Calculated properties

ErFe4Al9Si6 [P42/nmc] was studied in r2SCAN meta-GGA, where its average Bader charge of Er equals 1.51 e, its average Bader charge of Fe equals -2.56 e, its average Bader charge of Al equals 1.63 e and its average Bader charge of Si equals -0.99 e.